Formula & Space group & System & Functional & Remark & Result \\
\hline
Pd3Au2Ga2 & #12 & -1% [001] uniaxial strain & r2SCAN & doubtful: the cells may differ in a second way, such as a distortion that only some of them made, so their differences needn't come from the stated change & volume 16.1 Å³ per atom \\
Hf2Ti2IrCu & P4/mmm & -3.6% biaxial strain in the (001) plane & PBEsol & - & volume 16.1 Å³ per atom \\
Ti5VC6 & #12 & - & PBEsol & - & density of states within about 0.4 eV of the Fermi level 0.259 states/eV per atom \\
HfO2 (hafnium oxide) & #60 & +1.5% [001] uniaxial strain & PBEsol & doubtful: two programs disagree under PBEsol & hole mass (harmonic mean over directions) 2.865 m_e \\
Hf2Pt2S3Se5 & #156 & - & PET-MAD-S 1.6+D3(BJ) (machine-learned potential) & - & elastic constant C44 15.12 GPa; Poisson's ratio (Hill average) 0.226 \\
CaZnOS (calcium zinc oxysulfide) & #36 & - & PBEsol & - & volume 17.0 Å³ per atom \\
Hf10In6N & #162 & - & MS-B86bl & - & theoretical band gap 0.00 eV \\
Lu2CuO4 & #139 & - & PBEsol+DMFT & - & largest lasting moment of a d shell in the paramagnet 0.227 μB; largest instantaneous moment of a d shell 0.800 μB; mass enhancement of the quasiparticles 2.059 \\
BaBiCuTe3 & #63 & - & HSE06 & - & onset of strong absorption (10 per μm) 2.121 eV; reflectance at 589 nm 39.63 %; refractive index at 589 nm 4.352; extinction coefficient at 589 nm 0.437; refractive index at 193 nm 1.405; extinction coefficient at 193 nm 2.095 \\
VMnFeGa & #216 & - & rVV10 & - & lowest optical phonon at the zone centre (negative if imaginary) 207.4 cm⁻¹ \\
VMoRh10 & #44 & - & SevenNet-0 (machine-learned potential) & - & lowest optical phonon at the zone centre (negative if imaginary) 90.05 cm⁻¹ \\
Cs2CuAuI6 & #139 & - & TASK & - & hole mass (harmonic mean over directions) 0.445 m_e \\
Cu2GeS3 (copper germanium sulfide) & #44 & biaxially strained by +1% in the (001) plane & PBEsol & - & density of states within about 0.2 eV of the Fermi level 0.111 states/eV per atom; energy relative to the unstrained cell 0.963 meV/atom; mean in-plane stress, positive in tension 0.910 GPa \\
Fe2NiSn3 & #65 & - & BEEF-vdW & - & theoretical band gap 0.00 eV \\
NaAu3TiTe4 & #215 & - & rMS-RPBEl & - & formation energy -0.47 eV per atom \\
Fe2Co2Al3Si & #123 & +2% [001] uniaxial strain & PBEsol & - & spin polarisation near the Fermi level -30.73 %; largest spin moment on one atom 0.442 μB; energy relative to the unstrained cell 3.238 meV/atom; uniaxial stress, positive in tension 4.635 GPa \\
WPd & #129 & - & rev-vdW-DF2 & - & volume 15.4 Å³ per atom \\
Mg5ZnSe3Te3 & #156 & - & PBEsol & - & mean electron effective mass 0.17 electron masses \\
Ag2SbGaTe4 & #40 & - & r2SCAN & - & density 5.638 g/cm³; mean distance to the nearest neighbour 2.701 Å; lattice constant a 9.289 Å; lattice constant b 9.004 Å; lattice constant c 12.92 Å \\
Ni3Te4 & #166 & pressure: 20 GPa & SCAN & - & density of states within about 0.2 eV of the Fermi level 0.585 states/eV per atom \\
V8Ir & I4/mmm & - & PET-OMat-S (machine-learned potential) & - & lowest optical phonon at the zone centre (negative if imaginary) 126.0 cm⁻¹ \\
As2Ga2S3Te3 & #160 & biaxially strained by +1% in the (0001) plane & r2SCAN+rVV10 & - & lattice constant a 3.818 Å; lattice constant c 55.95 Å; density 5.420 g/cm³; mean distance to the nearest neighbour 2.658 Å; shortest distance from S to its first shell of neighbours 2.456 Å; longest distance from S to its first shell of neighbours 2.776 Å \\
CrMoO6 & #123 & pressure: 5 GPa & r2SCAN & - & change in volume -2.147 % \\
KCaClBr2 & Cmcm & - & PBE0 & - & theoretical band gap 6.73 eV \\